First-principles data

| compound | space group | system | theory | remark | result |
|---|---|---|---|---|---|
| LiOH·H2O | C2/m | conduction electrons | HSE06 + spin-orbit coupling | - | thermoelectric power at 600 K and a carrier density of 1e+18 cm⁻³ -509 μV/K; thermoelectric power at 600 K and a carrier density of 1e+19 cm⁻³ -313 μV/K; thermoelectric power at 600 K and a carrier density of 1e+20 cm⁻³ -135 μV/K |
| CuC3N3H4Br | P-1 | holes | r²SCAN + spin-orbit coupling | The holes are so heavy that they may hop rather than move in bands, which the calculation assumes | thermoelectric power at 600 K and a carrier density of 1e+18 cm⁻³ 821 μV/K; thermoelectric power at 600 K and a carrier density of 1e+19 cm⁻³ 622 μV/K; thermoelectric power at 600 K and a carrier density of 1e+20 cm⁻³ 424 μV/K; thermoelectric power at 600 K and a carrier density of 1e+21 cm⁻³ 226 μV/K |
| Ga2GeSe | I-42d | conduction electrons | HSE06 + spin-orbit coupling | - | thermoelectric power at 600 K and a carrier density of 1e+18 cm⁻³ -256 μV/K; thermoelectric power at 600 K and a carrier density of 1e+19 cm⁻³ -116 μV/K; thermoelectric power at 600 K and a carrier density of 1e+20 cm⁻³ -124 μV/K |
| SrMgNiH4 | P2_13 | holes | HSE06 + spin-orbit coupling | - | thermoelectric power at 600 K and a carrier density of 1e+18 cm⁻³ 777 μV/K; thermoelectric power at 600 K and a carrier density of 1e+19 cm⁻³ 579 μV/K; thermoelectric power at 600 K and a carrier density of 1e+20 cm⁻³ 381 μV/K; thermoelectric power at 600 K and a carrier density of 1e+21 cm⁻³ 185 μV/K |